Simulation summary

CsZn4P3 (P4/mmm) / r²SCAN / magnetization M 0.0 μB/atom
Sr2Ga2O5 (strontium gallium oxide) (Pbca) / r2SCAN+rVV10 / magnetization M 0.0 μB/atom
Na3PdAs3 (sodium palladium arsenide) (C2/m) / r²SCAN / magnetization M 0.0 μB/atom
CaMnF5 (calcium manganese fluoride) (C2/c) / r2SCAN+U / magnetization M 0.0 μB/atom
AuSeO3Br (P-1) / r2SCAN+rVV10 / magnetization M 0.0 μB/atom
KIn5S7 (potassium indium sulfide) (P21/m) / r²SCAN / magnetization M 0.0 μB/atom
LiGaSi2O6 (C2/c) / r²SCAN / magnetization M 0.0 μB/atom
delafossite CuGaO2 (R-3m) / HSE / magnetization M 0.0 μB/atom
Zr2TiO6 (zirconium titanium oxide) (P21/c) / r²SCAN / magnetization M 0.0 μB/atom
IrTe7Se32 (P1) / r2SCAN+rVV10 (remark: the magnetic order is undecided) / magnetization M 0.0 μB/atom
inverse spinel Al2NiO4 (Imma) / r2SCAN+U / magnetization M 0.0 μB/atom
Rb3U4O12 (rubidium uranium oxide) (Im-3m) / r²SCAN (remark: the magnetic order is undecided) / magnetization M 0.0 μB/atom
ErCu4Be intermetallic (R3m) / r²SCAN (remark: 4f moments left out) / magnetization M 0.0 μB/atom
NaBa3VO6 (sodium barium vanadium oxide) (R-3c) / r²SCAN / magnetization M 0.0 μB/atom
SbBO3 (C2/c) / r2SCAN+rVV10 / magnetization M 0.0 μB/atom
Cu3Be intermetallic (P4/mmm) / r²SCAN / magnetization M 0.0 μB/atom
ZnSc2S4 (Fd-3m) / r²SCAN / magnetization M 0.0 μB/atom
SrCuF4 (strontium copper fluoride) (I4/mcm) / r²SCAN / magnetization M 0.0 μB/atom
Ni2DyB2C (I4/mmm) / r²SCAN (remark: 4f moments left out) / magnetization M 0.0 μB/atom
ZnTi2N MAX phase / r2SCAN+rVV10 / magnetization M 0.0 μB/atom
In5Bi2Te (Cm) / r2SCAN+rVV10 / magnetization M 0.0 μB/atom
CsCl-type TcV / r²SCAN / magnetization M 0.0 μB/atom
Pt11ZrS24 (platinum zirconium sulfide) (R-3) / rev-vdW-DF2 / magnetization M 0.0 μB/atom
CdLi2GeS4 (Pmn21) / HSE / magnetization M 0.0 μB/atom